Computed values

Formula, Space group, Case, Functional, Remark, Surface energy [J/m2]
TlBi7In3IrTa4O28 (0 1 -1), "P1, triclinic", -, r²SCAN, may be polar, 0.9
BaCuSi, C2/m, (110) surface, r²SCAN, -, 0.6
Pb2Te3 (1 1 0), "C2/c, monoclinic", -, r2SCAN+rVV10, perhaps lowered by a distortion, 0.4
(COTe)(CO2)7, R3, (0001) surface, r²SCAN, -, 0.0
MnFe6Co (1 0 3), "P4/mmm, tetragonal", -, r²SCAN, -, 2.5
Li3B13N14 (1 0 -1), "Pm, monoclinic", -, r2SCAN+rVV10, -, 0.4
distrontium germanide (1 1 0), "Fm-3m, cubic", -, r²SCAN, -, 0.6
thallium iridate (10-11), "P3121, trigonal", -, r²SCAN, -, 1.2
hexagonal lanthanum bromide (12-30), "P63/m, hexagonal", -, r2SCAN+rVV10, -, 0.2
La3YSi4O14 (0 1 -1), "P1, triclinic", -, r²SCAN, -, 1.0
AlIrO3, P63/mmc, (10-10) surface, r²SCAN, -, 2.3
KCuHfSe3, Pnma, (201) surface, r²SCAN, -, 0.4
BiSn5Se6 (1 0 0), "P21/m, monoclinic", -, optB86b-vdW, -, 0.3
TlBa4InTa2O12, I41/a, (100) surface, r²SCAN, -, 1.1
Sc4ZrN5 (3 1 0), "I4/m, tetragonal", -, r2SCAN+rVV10, -, 1.7
TbCu4Cd (1 1 1), "F-43m, cubic", -, r²SCAN, -, 1.5
Ba2InBi2F, P212121, (101) surface, r2SCAN+rVV10, -, 0.6
ScTaRe3Al (10-11), "P63mc, hexagonal", -, r²SCAN, -, 2.8
Si2O3Se (0 0 1), "Cm, monoclinic", -, r2SCAN+rVV10, may be polar, 0.9
CuIn5S8 (3 1 0), "F-43m, cubic", -, r²SCAN, perhaps lowered by a distortion, 0.5
LaMnSi, Pnma, (101) surface, r²SCAN, -, 0.9
Be2GeTe4 (1 0 1), "P-42c, tetragonal", -, r2SCAN+rVV10, -, 0.6
CsAgHfTe2S, P21/m, (011) surface, r2SCAN+rVV10, -, 0.5
Ta2Co2AlGe (0 0 1), "P-4m2, tetragonal", -, r²SCAN, -, 2.3
K4Li3Tl2Ga3F18 (0 0 1), "Immm, orthorhombic", -, r²SCAN, -, 0.4
Sc5Te4Se4 (0 0 1), "P-1, triclinic", -, r2SCAN+rVV10, -, 0.3
Fe2Ga3 (0001), "P-3m1, trigonal", -, r²SCAN, -, 1.5
Fe2Al5, P63/mmc, (11-20) surface, r²SCAN, -, 1.6
ErRh2Si3, P6/mmm, (11-21) surface, PBEsol, -, 1.5
TiRe (3 1 0), "Pm-3m, cubic", -, r²SCAN, -, 3.0
HfZr2O6 (1 2 0), "Pca21, orthorhombic", -, r²SCAN, -, 1.6
Ba4Zn3Si20 (2 1 0), "Pm-3n, cubic", -, r²SCAN, -, 0.9